HSE gives Sn on Hf's site next to W on Hf's site in monoclinic HfO2 [P21/c] (charge +1, spin 1/2, about C1 symmetry, nucleus: W with 7 O at 1.93 to 2.21 Å, part of the defect and with the most spin) a spin-up minus spin-down electron count in the atom's Voronoi cell of 0.755 electrons, a PAW-sphere s spin population of the atom of 0.040 electrons, a PAW-sphere p spin population of the atom of 0.003 electrons and a d-orbital spin population in the atom's PAW sphere of 0.737 electrons.

GGA-PBEsol gives the band of the bend of CH bonded to two C and Ru (mixed with the C-C stretch of CH bonded to two C and Ru; the highest in wavenumber of 3 such; 2 modes per cell) at the reacting site before the step O-H* + O-Ru(EtCp)* → (O)2Ru* + EtCpH (earlier: Ru(EtCp)(dmpd) binds at O-H and loses dmpd as Hdmpd; dmpd = 2,4-dimethylpentadienyl) on amorphous SiO$_2$ with a surface OH density of 4.1 nm⁻² (supercell cross-section 1.5 nm²) (remark: not checked against measurements; one small patch, and a learned potential made the glass) an absolute IR intensity A per cell (E-field perpendicular to the surface) of 0.8 km/mol.